First-principles data

According to r2SCAN+D3(BJ), Sn4Se5S3 (Cm) has an avg. interlayer spacing of 6.148 Å.
According to PBE+D3(BJ), NbScS4 (P2/m) has an avg. interlayer spacing of 5.552 Å.
According to PBE+D3(BJ), MoReS2Se2 (C2/m) has an avg. interlayer spacing of 6.203 Å.
At the PBE+D3(BJ) level, WSTe (Cm) shows an avg. interlayer spacing of 6.735 Å.
According to PBE+D3(BJ), Sb4SSeTe4 (C2/m) has an avg. interlayer spacing of 9.708 Å.
At the PBE+D3(BJ) level, Sb2SSeTe (Pm) shows an avg. interlayer spacing of 9.556 Å.
At the PBE+D3(BJ) level, SnSSe (Cm) shows an avg. interlayer spacing of 5.911 Å.
According to PBE+D3(BJ), Zr2SSe2Te (Pm) has an avg. interlayer spacing of 6.215 Å.
According to r2SCAN+D3(BJ), In2TeSe (Cm) has an avg. interlayer spacing of 8.745 Å.
At the r2SCAN+D3(BJ) level, ZrHfS3Te (Cm) shows an avg. interlayer spacing of 6.287 Å.
At the rev-vdW-DF2 level, SnGeSb4Te8 (P2/m) shows an avg. interlayer spacing of 13.73 Å.
At the PBE+D3(BJ) level, Sb4Se3Te3 (Pm) shows an avg. interlayer spacing of 9.687 Å.
At the r2SCAN+D3(BJ) level, Sn3ZrS8 (C2/m) shows an avg. interlayer spacing of 5.933 Å.
According to PBE+D3(BJ), BiSb3Se2Te4 (Pm) has an avg. interlayer spacing of 9.799 Å.
According to PBE+D3(BJ), AgSO3F (silver fluorosulfate) (C2/m) has an avg. interlayer spacing of 4.697 Å.
At the PBE+D3(BJ) level, BiSbTe3 (P21/m) shows an avg. interlayer spacing of 10.06 Å.
According to PBE+D3(BJ), TaInS2Se2 (Pm) has an avg. interlayer spacing of 5.804 Å.
According to r2SCAN+D3(BJ), SnNbS3Se (Cm) has an avg. interlayer spacing of 5.860 Å.
At the PBE+D3(BJ) level, Hf2SSe3 (C2/m) shows an avg. interlayer spacing of 6.045 Å.
At the PBE+D3(BJ) level, Hf2Se3Te (Cm) shows an avg. interlayer spacing of 6.264 Å.
At the PBE+D3(BJ) level, GaInSeTe (Cm) shows an avg. interlayer spacing of 8.533 Å.
According to PBE+D3(BJ), Bi3SbTe6 (Pm) has an avg. interlayer spacing of 10.09 Å.
At the PBE+D3(BJ) level, AlGa2InS6 (Cm) shows an avg. interlayer spacing of 7.782 Å.
At the PBE+D3(BJ) level, SnPtS2Se2 (P2/m) shows an avg. interlayer spacing of 5.397 Å.